Simulation summary

Formula & System & Theory & Remark & Result \\
\hline
amorphous SiO$_{2}$ film surface with an areal OH density of 4.1/nm² & reaction O-H* + RuCp2 → O-Ru(C5H5)* + CpH (RuCp2 = bis(cyclopentadienyl)ruthenium), at a gas pressure of 10 Pa, in a 1.45 nm² simulation cell & transition-state theory on ωB97M-V//r2SCAN+rVV10 & r2SCAN+rVV10 missed its lab check on sticking probabilities; one patch of a glass that a learned potential made; the adsorbed and transition states count from slightly different forms of the surface; the reference surface relaxed to a lower form; the slab has a lower form & Arrhenius activation energy of the reaction from the adsorbed state (250 °C) 1.80 eV; log10 of the rate constant of the reaction from the adsorbed state in s⁻¹ (250 °C) -5.4 \\
a-Si$_{3}$N$_{4}$ slab terminated by NH$_{2}$ (4.3 nm⁻²) and NH (4.3 nm⁻²) & reaction [C2H3O2]* + HfCpCl3 → Cl* + [C2H3O2]Hf(C5H5)Cl2 (HfCpCl3 = trichloro(cyclopentadienyl)hafnium) at a full inhibitor layer of acetic acid (bound by AcOH + NH2* → C2H3O2* + NH3; 4.3 per nm²), at a gas pressure of 10 Pa, in a 1.16 nm² simulation cell & transition-state theory on ωB97M-V//r2SCAN+rVV10 & not checked against measurements; from a constrained structure, not a true saddle; its edge-sharing tetrahedra may be unusually reactive; one patch of a glass that a learned potential made; the slab has a lower form; the true top may be higher; with estimated vibrations & Arrhenius activation energy of the reaction from the adsorbed state (250 °C) 1.52 eV; log10 of the rate constant of the reaction from the adsorbed state in s⁻¹ (250 °C) -1.5; log10 of the reaction probability per collision (250 °C) -10.3 \\
bare Ru(0001) & reaction [C2H3O2]* + Ru(PhEt)(Et-chd) → [C2H3O2]Ru(PhEt)* + Et-chd (Ru(PhEt)(Et-chd) = (1-ethyl-1,4-cyclohexadiene)(ethylbenzene)ruthenium) at a full inhibitor layer of acetic acid (bound by AcOH → C2H3O2* + ½ H2; 7.6 per nm²), less one molecule per cell,, 1.57 nm² cell, gas at 10 Pa & transition-state theory on r2SCAN+rVV10 & not checked against measurements; from a constrained structure, not a true saddle; with estimated vibrations & Arrhenius activation energy of the reaction from the adsorbed state (250 °C) 2.23 eV; log10 of the prefactor of the reaction from the adsorbed state in s⁻¹ (250 °C) 15.0; log10 of the rate constant of the reaction from the adsorbed state in s⁻¹ (250 °C) -6.4; log10 of the reaction probability per collision (250 °C) -23.0 \\